{"compound": "α-cristobalite SiO2(101) with 4.9 single silanols per nm²", "system": "Sb atom (in ClSb; bonded to Cl, and to O of the surface) of the adsorbed product of the step O-SbCl2* + H → O-SbCl* + HCl (earlier: SbCl3 binds at O-H and loses Cl as HCl), coverage 0.61 per nm²", "method": "HSE06 ΔSCF on r²SCAN+rVV10 geometries", "remark": "its lab check passed, but had no case like this; its calibration, in a metal, may not carry over; the product may have lower forms; less sure, as electrons probably drifted into a level that the hole pulls down; about the mean of a spin-split line", "Sb 3d5/2 BE (vs. E_vac of the adsorbate-free surface, one-point calibration to experiment) [eV]": 536.40}